Calculations on the gas-phase ion-pair formation e⁻ + TaCl5(NMe3) → TaCl4(NMe3)⁺ + Cl⁻ + e⁻ with r²SCAN-D4//ωB97X-D3(BJ) (remark: not checked against measurements) yield a thermodynamic threshold energy at 0 K of 6.46 eV.